## Nb₂WCN₂ in No. 156
GGA-PBE results
ΔEf: -0.78 eV per atom

## ZrHfNb2N4 in P-6m2
rev-vdW-DF2 results
remark: doubtful: it includes the strain energy of another functional's geometry
ΔEf: -1.60 eV per atom

## monoclinic sodium azide
rSCAN results
remark: doubtful: it includes the strain energy of another functional's geometry
ΔEf: -0.13 eV per atom
experiment: NaN3 (R-3m): formation enthalpy = 21.25 kJ/mol (298 K)

## Hf₂TiSi₃ in No. 164
GGA-PBE results
ΔEf: -0.60 eV per atom

## TiTaNb₂ in No. 99
r2SCAN meta-GGA results
ΔEf: 0.04 eV per atom

## Cu₃Al₂RhO₆ in No. 12
AM05 results
remark: doubtful: it includes the strain energy of another functional's geometry
ΔEf: -1.57 eV per atom

## ZrMoN in No. 156
DFT-LDA results
ΔEf: -1.16 eV per atom

## AlBNAs in No. 160
DFT-LDA results
remark: doubtful: it includes the strain energy of another functional's geometry
ΔEf: -0.75 eV per atom

## PtRhCu₆ in No. 187
GGA-PBE results
ΔEf: -0.03 eV per atom

## CdIrSi3 in I4mm
GGA-PBE results
ΔEf: -0.15 eV per atom

## D022-TiGa₃
r2SCAN meta-GGA results
ΔEf: -0.40 eV per atom

## TaRhCoAl in No. 99
GGA-PBE results
ΔEf: -0.58 eV per atom

## Hf2CN in R-3m
GGA-PBEsol results
ΔEf: -1.50 eV per atom

## Rb₂HgO₂ in No. 139
GGA-PBEsol results
ΔEf: -1.08 eV per atom

## CdMgSSe in P3m1
DFT-LDA results
ΔEf: -0.97 eV per atom

## GaAlN₂ in No. 166
PET-OMAD-S (machine-learned potential) results
ΔEf: -0.77 eV per atom